{"formula": "a 5-layer stack of BN in Ab Ca Ab Ba Ab stacking", "case": "sites lettered from the bottom, anions in capitals", "xc": "r2SCAN+rVV10", "remark": "not checked against measurements", "interlayer E_bind (per interface) [meV/Å^2]": 21.44, "potential step ΔV (upper minus lower vacuum) [mV]": 4.6, "OOP 2D polarization (positive when pointing up) [pC/m]": 0.041}